gaseous Rh(CO)(NO) (name: carbonyl(nitrosyl)rhodium) was studied in ωB97X-D3(BJ), where its Rh-C distance equals 1.880 Å, its Rh-N distance equals 1.735 Å and its C-Rh-N angle equals 112 degrees.
Within rev-vdW-DF2//PBE0-D3(BJ), the gas-phase reaction Al(C2H5)2(CH3O) → Al(C2H5)(CH3O)(CH2) + CH3 (remark: not checked against measurements) is found to have a reaction enthalpy at 298 K of 341.6 kJ/mol.
Within r2SCAN-D4//ωB97X-D3(BJ), the unimolecular decomposition of CHFClBr(g) to CHFCl(g) and Br(g) (remark: not checked against measurements) is found to have a bond dissociation energy at 0 K of 2.64 eV.
Within r2SCAN+rVV10, a loss peak (mostly the Ge-H stretch of GeH bonded to three Ge) in the infrared difference spectrum (after less before, reacting groups only, field normal to the surface, 20 cm-1 line width) of the step Ge-H* + Hf(NMe2)4 → Ge-Hf(NMe2)3* + HNMe2 on 2×1-reconstructed (100) face of germanium with one hydrogen atom chemisorbed on every dimer atom (1.3 nm² cell) (remark: the product may have lower forms) is found to have a harmonic wavenumber of 2063 cm-1.
Within r2SCAN-D4//ωB97X-D3(BJ), the gas-phase dissociative electron attachment e⁻ + MoCl3Br2 → MoCl2Br2 + Cl⁻ (remark: not checked against measurements) is found to have a thermochemical threshold energy at 0 K of -1.52 eV.
The etch step (*O)3Si(OH) + HF(g) + HF(g) → (*O)2SiF(OH) + *OH + HF(g) (HF breaking the Si-O back bond, with a second HF as the proton's relay) on amorphous SiO2 surface with 4.1 OH nm⁻² (at a site where one Si atom starts bonded to O at 1.59, O at 1.61, O at 1.64, O at 1.65 Å, 1.45 nm² cell) was studied in ωB97M-V//r2SCAN+rVV10 (remark: not checked against measurements; a better way to the gas may need less; one patch of a glass that a learned potential made; one site of one small amorphous model; the surface is metastable, as it has a lower form), where its desorption energy of the gaseous product equals 0.31 eV.
an isolated pair of neutral Ge and Ba atoms (lowest electronic state found, spin-unrestricted) was studied in scalar-relativistic r2SCAN, where its net number of unpaired spins (0.8 Å apart) equals 0.00, its net number of unpaired spins (0.9 Å apart) equals 0.00, its net number of unpaired spins (1 Å apart) equals 0.00, its net number of unpaired spins (1.1 Å apart) equals 0.00, its net number of unpaired spins (1.2 Å apart) equals 0.00 and its net number of unpaired spins (1.3 Å apart) equals 0.00.
Within ωB97M(2) with measured sublimation enthalpies, the reaction Ru(dmbd)(CO)3(g) + 4 chd(g) → Ru(s) + 2/3 dmbd(g) + 14/3 C6H6(g) + 1/3 CH3CCH(g) + 3 H2O(g) (chd: 1,3-cyclohexadiene, dmbd: 2,3-dimethylbutadiene) (remark: the same calculation in ωB97M-V missed its lab check) is found to have a reaction enthalpy at 298 K of -1.70 eV.
An F atom (bonded to Si of the surface) of reacted SiF4 (split into F3Si (on Co) and F (on Si)) on (111)-oriented CoSi2 with a bare surface ending in the atomic planes Si, Co, Si (coverage 0.91 per nm²) was studied in r2SCAN+rVV10 (remark: other products may be lower), where its bond length F-Si (to the surface) equals 1.61 Å and its height above the adsorbate-free surface's top heavy atom equals 1.5 Å.
Within r2SCAN+rVV10, the reaction Si-N + HF → Si-F + H-N of one molecule with one Si-N bond in glassy Si3N4 (at one 1.66 Å bond picked for a low transition state, with the attacked Si bonded to 4 N, and the leaving N to 3 Si at angles of 113° and 121° to the bond, in the product) (remark: a learned potential made the glass; the attacked bond doesn't fully break) is found to have a Bader charge of the attacked Si of 3.10 e, a Bader charge of the leaving N of -2.08 e, a Bader charge of the molecule's F of -0.87 e and a Bader charge of the transferred H of 0.48 e.
Within ωB97M-V//ωB97X-D3(BJ), gaseous Te(SiMe3)2 (name: bis(trimethylsilyl)tellurium) (remark: not checked against measurements) is found to have a vertical ionization energy of 7.65 eV and an adiabatic ionization energy of 7.30 eV.
Sc-substituted polar orthorhombic HfO2 with Sc on 6.25% of cation sites and 1.56% of the O sites vacant to compensate it ((111) film at -2% biaxial strain, one quasi-random Hf30Sc2O63 cell) was studied in r2SCAN+rVV10, where its density equals 10.339 g/cm³ and its effective polar phonon frequency equals 325 cm-1.
Ti substituting for Ru at the Σ3 (112)[1-10] symmetric tilt grain boundary in CsCl-type RuAl (1.15 solute atoms per nm²) was studied in r²SCAN (remark: not checked against measurements), where its segregation energy from the same sort of site in bulk RuAl (negative if bound) (most stable site) equals -0.82 eV.
gaseous GaH2(NEt2) (name: (diethylamido)dihydridogallium) was studied in CCSD(T)//ωB97X-D3(BJ) (remark: not checked against measurements; the ion is at best metastable), where its adiabatic electron affinity equals -0.04 eV and its anion vertical detachment energy equals 0.75 eV.
Within RPBE//rev-vdW-DF2, *CH3OH + *Cl → *CH3O + *HCl on W(110) (remark: not checked against measurements) is found to have a reaction energy (each species adsorbed separately) of 0.96 eV.
the aqueous oxidation of the Ge-Si bond of GeHF2-SiH3 (a cluster model of SiGe) by HO2⁻ (3 further explicit waters, etchant at 1 mol/L, multistep oxidation) was studied in ωB97M-V/SMD//B3LYP-D4 (remark: this method missed its lab check), where its electronic energy of the reactant complex relative to the separated reactants equals -42.4 kJ/mol, its electronic energy of the first intermediate relative to the separated reactants (adduct) equals -94.3 kJ/mol, its electronic energy of the second transition state relative to the separated reactants (Si-O forms, Ge-Si breaks and Ge-O breaks) equals -46.0 kJ/mol, its electronic energy of the second intermediate relative to the separated reactants (with the bond broken and nothing in its place) equals -123.4 kJ/mol, its electronic energy of the third transition state relative to the separated reactants (Ge-O forms and O-O breaks) equals -62.4 kJ/mol and its electronic energy of the product complex relative to the separated reactants equals -579.6 kJ/mol.
a freestanding (110)-oriented cubic Fm-3m HfO2 thin film with a thickness of 3 cation layers (bare, held to its symmetry) was studied in one-shot HSE06 on r2SCAN+rVV10 orbitals and geometries (remark: not checked against measurements; keeps its phase only while its symmetry is held; the k-mesh can miss a band edge), where its electron affinity (from the bulk band edge, mean of both faces) equals 0.86 eV.
an isolated neutral Y–Au atom pair (lowest electronic state found, the interaction energy over the bare nuclei's repulsion) was studied in scalar-relativistic r2SCAN (remark: not checked against measurements), where its screening function (0.8 Å apart) equals 0.0121, its screening function (0.9 Å apart) equals 0.00825, its screening function (1 Å apart) equals 0.00564, its screening function (1.1 Å apart) equals 0.00388, its screening function (1.2 Å apart) equals 0.00268 and its screening function (1.3 Å apart) equals 0.00185.
Within HSE, a Na substitutional on Ga (NaGa) in GaN (charge 0, spin 1, about Cs symmetry, nucleus: Ga with 4 N at 1.89 to 1.98 Å, 4.8 Å from the atom with the most spin, mean of 3 alike) is found to have a quadrupole coupling eQVzz/h of ⁶⁹Ga of -19.0 MHz, a field-gradient asymmetry η of 0.28, a net spin on the atom (in its Voronoi cell) of 0.000 electrons, a net s spin on the atom (in its PAW sphere) of -0.001 electrons and a net d spin on the atom (in its PAW sphere) of 0.001 electrons.
wurtzite Ga0.75Sc0.25N with 16.7% Y on the cation sublattice (stress-free, one quasi-random Ga28Sc12Y8N48 cell) was studied in r2SCAN+rVV10, where its density equals 5.180 g/cm³, its effective polar phonon frequency (perpendicular to c) equals 503 cm-1 and its effective polar phonon frequency (along c) equals 407 cm-1.
Within TASK on r2SCAN geometries, β-phase Ga2O3 (C2/m) doped on Ga sites to Ge/(Ge + Ga) = 2.5 at.% (9.5×10²⁰ Ge atoms/cm³) (periodic array of neutral dopants, site beside 4 O, at the undoped r2SCAN lattice, site symmetry m, no spin-orbit coupling) (remark: not checked against measurements; another form is close in energy, and other methods may prefer it) is found to have a Fermi level above the conduction band edge (undoped host with as many electrons in jellium) of 0.976 eV.
Within r²SCAN, a threefold-coordinated Si atom with one dangling bond and three Si neighbours, near the interface between HfSiO4 and Si(001) (0.6 Å into the Si from interface 1, the upper (001) face of Si against HfSiO4, total charge 0, reaction: Si• + HF → Si-F + H) (remark: one path at one site in one model; the released atom ends up bonded, not free; not checked against measurements) is found to have an energy of the initial state relative to the neutral dangling bond alone and HF in the gas of -0.52 eV, an energy of the final state relative to the neutral dangling bond alone and HF in the gas of 0.24 eV and a reaction energy from separated reactants to separated products of 0.41 eV.
Within rev-vdW-DF2, the surface reaction Al(C2H5)I2* → Al(C2H5)I* + I* on the Al-terminated γ-TiAl(110) surface (remark: this method missed its lab check) is found to have an activation barrier from the adsorbed reactant of 0.02 eV and an energy of the transition state relative to the gas-phase reactant of -1.95 eV.
Within ωB97M-V//ωB97X-D3(BJ), the gas-phase dissociative electron attachment e⁻ + GeMeF3 → GeMeF2⁻ + F (remark: not checked against measurements) is found to have a thermochemical threshold energy at 0 K of 2.95 eV.